DFT results

| Crystal | Space group | System | Method | Remark | Maximum zone-center phonon frequency (no LO-TO splitting) [cm^-1] |
|---|---|---|---|---|---|
| Lu2O2Te | P-3m1 | -0.5% biaxial strain in the (10-10) plane | r²SCAN | without LO-TO splitting | 483 |